{"formula": "Al8SbAs7", "sg": "F-43m", "case": "vacancy on the Sb sublattice", "xc": "HSE06", "remark": "further charges may be stable", "transition level (3+/+) above Ev [eV]": 0.10, "transition level (3+/+) below Ec [eV]": 1.60, "transition level (+/-) above Ev [eV]": 1.16, "transition level (+/-) below Ec [eV]": 0.53}